| Formula | Space group | Case | Theory | Remark | Result |
|---|---|---|---|---|---|
| MoWSe4 | - | 2D form | HSE06@PBE | - | ionization potential (IP) 5.33 eV |
| ZnCaPI | R3m | - | AM05 | doubtful | harmonic mean of the directional hole effective masses 0.288 m₀ |
| HfPtSi | F-43m | - | PBE | without LO-TO splitting | highest phonon wavenumber at q = 0 (without LO–TO splitting) 252 1/cm |
| SnCuCeH | P-3m1 | - | SevenNet-l3i5+D3(BJ) (machine-learned potential) | - | V/N 17.3 A^3/atom |
| SnGeSi2O8 | Pm | (010) in-plane biaxial strain of -1% | PBE | - | strain-induced change in total energy 2.551 meV per atom; half-trace of the in-plane stress tensor (compression negative) -4.091 GPa |
| GeSi4 | R3m | (0001) in-plane biaxial strain of +0.75% | PET-MAD-S 1.6 (machine-learned potential) | - | V/N 20.9 A^3/atom |
| CdGeAs2 | Amm2 | - | PBE | - | density of states N(E) averaged over approximately EF ± 0.4 eV 0.288 states/eV per atom |
| Cu5MgS3Se3 | P3m1 | - | r2SCAN | - | V/N 19.5 A^3/atom |